- cubic Cs2PdI6 [Fm-3m], CB electrons: HSE06 with spin–orbit coupling thermoelectric power (TEP) at room temperature with doping of 1e+18 per cubic centimetre -445 μV/K, thermoelectric power (TEP) at room temperature with doping of 1e+19 per cubic centimetre -252 μV/K, thermoelectric power (TEP) at room temperature with doping of 1e+20 per cubic centimetre -93 μV/K, thermoelectric power (TEP) at room temperature with doping of 1e+21 per cubic centimetre -21 μV/K
- triclinic C6H4AgN5 [P-1], p-type transport: r2SCAN with spin–orbit coupling (remark: The holes are so heavy that they may hop rather than move in bands, which the calculation assumes) thermoelectric power (TEP) at room temperature with doping of 1e+18 per cubic centimetre 726 μV/K, thermoelectric power (TEP) at room temperature with doping of 1e+19 per cubic centimetre 528 μV/K, thermoelectric power (TEP) at room temperature with doping of 1e+20 per cubic centimetre 331 μV/K, thermoelectric power (TEP) at room temperature with doping of 1e+21 per cubic centimetre 149 μV/K
- tetragonal SrCaZnN2 [I4mm], p-type transport: r2SCAN with spin–orbit coupling (remark: The undoped crystal's own electrons and holes change the coefficient by 10 μV/K or more up to 10¹⁸ per cm³ at 900 K, and the second set's often at heavier doping and lower temperature too. Those values hang on the gap, and on giving electrons and holes the same relaxation time. r2SCAN usually makes a gap too narrow. HSE06 gives these bands a gap of 1.68 eV) thermoelectric power (TEP) at room temperature with doping of 1e+18 per cubic centimetre 613 μV/K, thermoelectric power (TEP) at room temperature with doping of 1e+19 per cubic centimetre 416 μV/K, thermoelectric power (TEP) at room temperature with doping of 1e+20 per cubic centimetre 228 μV/K, thermoelectric power (TEP) at room temperature with doping of 1e+21 per cubic centimetre 71 μV/K
- hexagonal ordered W0.25Mo0.75S2 [P-6m2], p-type transport: r2SCAN with spin–orbit coupling (remark: The undoped crystal's own electrons and holes change the coefficient by 10 μV/K or more up to 10¹⁸ per cm³ at 900 K, and the second set's often at heavier doping and lower temperature too. Those values hang on the gap, and on giving electrons and holes the same relaxation time. r2SCAN usually makes a gap too narrow) thermoelectric power (TEP) at room temperature with doping of 1e+18 per cubic centimetre 453 μV/K, thermoelectric power (TEP) at room temperature with doping of 1e+19 per cubic centimetre 257 μV/K, thermoelectric power (TEP) at room temperature with doping of 1e+20 per cubic centimetre 90 μV/K, thermoelectric power (TEP) at room temperature with doping of 1e+21 per cubic centimetre 34 μV/K
- trigonal BiGaTeO6 [P312], p-type transport: HSE06 with spin–orbit coupling thermoelectric power (TEP) at room temperature with doping of 1e+18 per cubic centimetre 478 μV/K, thermoelectric power (TEP) at room temperature with doping of 1e+19 per cubic centimetre 284 μV/K, thermoelectric power (TEP) at room temperature with doping of 1e+20 per cubic centimetre 118 μV/K, thermoelectric power (TEP) at room temperature with doping of 1e+21 per cubic centimetre 40 μV/K
- monoclinic Ag2AuAlF6 [C2/m], CB electrons: r2SCAN with spin–orbit coupling thermoelectric power (TEP) at room temperature with doping of 1e+18 per cubic centimetre -536 μV/K, thermoelectric power (TEP) at room temperature with doping of 1e+19 per cubic centimetre -340 μV/K, thermoelectric power (TEP) at room temperature with doping of 1e+20 per cubic centimetre -158 μV/K, thermoelectric power (TEP) at room temperature with doping of 1e+21 per cubic centimetre -46 μV/K
- arsenopyrite-type RuSbS, CB electrons: HSE06 with spin–orbit coupling thermoelectric power (TEP) at room temperature with doping of 1e+18 per cubic centimetre -605 μV/K, thermoelectric power (TEP) at room temperature with doping of 1e+19 per cubic centimetre -408 μV/K, thermoelectric power (TEP) at room temperature with doping of 1e+20 per cubic centimetre -225 μV/K, thermoelectric power (TEP) at room temperature with doping of 1e+21 per cubic centimetre -118 μV/K
- Hf2TeS6 [C2/m], holes: r2SCAN with spin–orbit coupling (remark: The undoped crystal's own electrons and holes change the coefficient by 10 μV/K or more up to 10¹⁸ per cm³ at 900 K, and the second set's often at heavier doping and lower temperature too. Those values hang on the gap, and on giving electrons and holes the same relaxation time. r2SCAN usually makes a gap too narrow. HSE06 gives these bands a gap of 1.75 eV) thermoelectric power (TEP) at room temperature with doping of 1e+18 per cubic centimetre 614 μV/K, thermoelectric power (TEP) at room temperature with doping of 1e+19 per cubic centimetre 416 μV/K, thermoelectric power (TEP) at room temperature with doping of 1e+20 per cubic centimetre 227 μV/K, thermoelectric power (TEP) at room temperature with doping of 1e+21 per cubic centimetre 64 μV/K
- gamma-PbGe4O9, CB electrons: HSE06 with spin–orbit coupling thermoelectric power (TEP) at room temperature with doping of 1e+18 per cubic centimetre -639 μV/K, thermoelectric power (TEP) at room temperature with doping of 1e+19 per cubic centimetre -442 μV/K, thermoelectric power (TEP) at room temperature with doping of 1e+20 per cubic centimetre -250 μV/K, thermoelectric power (TEP) at room temperature with doping of 1e+21 per cubic centimetre -92 μV/K
- monoclinic ordered ZnSiSb0.5As1.5 [C2], CB electrons: HSE06 with spin–orbit coupling thermoelectric power (TEP) at room temperature with doping of 1e+18 per cubic centimetre -275 μV/K, thermoelectric power (TEP) at room temperature with doping of 1e+19 per cubic centimetre -123 μV/K, thermoelectric power (TEP) at room temperature with doping of 1e+20 per cubic centimetre -90 μV/K, thermoelectric power (TEP) at room temperature with doping of 1e+21 per cubic centimetre -42 μV/K
- rhombohedral La2GeI2 [R-3m], p-type transport: HSE06 with spin–orbit coupling thermoelectric power (TEP) at room temperature with doping of 1e+18 per cubic centimetre 535 μV/K, thermoelectric power (TEP) at room temperature with doping of 1e+19 per cubic centimetre 342 μV/K, thermoelectric power (TEP) at room temperature with doping of 1e+20 per cubic centimetre 188 μV/K, thermoelectric power (TEP) at room temperature with doping of 1e+21 per cubic centimetre 135 μV/K
- BaZrSi3O9 [P-6c2], electrons: HSE06 with spin–orbit coupling thermoelectric power (TEP) at room temperature with doping of 1e+18 per cubic centimetre -617 μV/K, thermoelectric power (TEP) at room temperature with doping of 1e+19 per cubic centimetre -423 μV/K, thermoelectric power (TEP) at room temperature with doping of 1e+20 per cubic centimetre -250 μV/K, thermoelectric power (TEP) at room temperature with doping of 1e+21 per cubic centimetre -90 μV/K
- bismite (Bi2O3), CB electrons: HSE06 with spin–orbit coupling thermoelectric power (TEP) at room temperature with doping of 1e+18 per cubic centimetre -523 μV/K, thermoelectric power (TEP) at room temperature with doping of 1e+19 per cubic centimetre -329 μV/K, thermoelectric power (TEP) at room temperature with doping of 1e+20 per cubic centimetre -162 μV/K, thermoelectric power (TEP) at room temperature with doping of 1e+21 per cubic centimetre -59 μV/K
- triclinic ordered Hf0.25Zr0.75O2 [P-1], p-type transport: r2SCAN with spin–orbit coupling thermoelectric power (TEP) at room temperature with doping of 1e+18 per cubic centimetre 685 μV/K, thermoelectric power (TEP) at room temperature with doping of 1e+19 per cubic centimetre 487 μV/K, thermoelectric power (TEP) at room temperature with doping of 1e+20 per cubic centimetre 292 μV/K, thermoelectric power (TEP) at room temperature with doping of 1e+21 per cubic centimetre 105 μV/K
- CaGeO3 perovskite [Pnma], electrons: r2SCAN with spin–orbit coupling thermoelectric power (TEP) at room temperature with doping of 1e+18 per cubic centimetre -406 μV/K, thermoelectric power (TEP) at room temperature with doping of 1e+19 per cubic centimetre -215 μV/K, thermoelectric power (TEP) at room temperature with doping of 1e+20 per cubic centimetre -69 μV/K
- Ag3PO4 [C2/c], holes: r2SCAN with spin–orbit coupling (remark: The undoped crystal's own electrons and holes change the coefficient by 10 μV/K or more up to 10¹⁸ per cm³ at 600 K and up to 10¹⁹ at 900 K, and the second set's often at heavier doping and lower temperature too. Those values, of which some even have their sign reversed, hang on the gap, and on giving electrons and holes the same relaxation time. r2SCAN usually makes a gap too narrow. HSE06 gives these bands a gap of 1.76 eV) thermoelectric power (TEP) at room temperature with doping of 1e+18 per cubic centimetre 623 μV/K, thermoelectric power (TEP) at room temperature with doping of 1e+19 per cubic centimetre 425 μV/K, thermoelectric power (TEP) at room temperature with doping of 1e+20 per cubic centimetre 234 μV/K, thermoelectric power (TEP) at room temperature with doping of 1e+21 per cubic centimetre 82 μV/K